First-principles data

At the r2SCAN level, CoRhPd2As2 (P-4m2) (remark: metallic, and in good metals electrons carry most of the heat) shows a Pugh's ratio B/G of 3.66, a v_l of 4.84 km s⁻¹, a transverse sound velocity of 2.17 km s⁻¹, a Debye velocity of 2.45 km s⁻¹, a characteristic Debye temperature Θ of 298 K and a minimum lattice thermal conductivity κ_min of 0.85 W m-1 K-1.

According to r2SCAN+rVV10, PmPo (Fm-3m) (remark: metallic, and in good metals electrons carry most of the heat) has a Pugh's ratio B/G of 3.27, a v_l of 3.06 km s⁻¹, a transverse sound velocity of 1.43 km s⁻¹, a Debye velocity of 1.61 km s⁻¹, a characteristic Debye temperature Θ of 149 K and a minimum lattice thermal conductivity κ_min of 0.32 W m-1 K-1.

At the r2SCAN level, Ca2Ir2InGa3 (Cm) (remark: metallic, and in good metals electrons carry most of the heat) shows a Pugh's ratio B/G of 2.33, a v_l of 3.59 km s⁻¹, a transverse sound velocity of 1.88 km s⁻¹, a Debye velocity of 2.10 km s⁻¹, a characteristic Debye temperature Θ of 230 K and a minimum lattice thermal conductivity κ_min of 0.55 W m-1 K-1.

At the r2SCAN level, Sc4RuIr2Sn (R-3m) (remark: metallic, and in good metals electrons carry most of the heat) shows a Pugh's ratio B/G of 2.45, a v_l of 4.84 km s⁻¹, a transverse sound velocity of 2.49 km s⁻¹, a Debye velocity of 2.79 km s⁻¹, a characteristic Debye temperature Θ of 318 K and a minimum lattice thermal conductivity κ_min of 0.80 W m-1 K-1.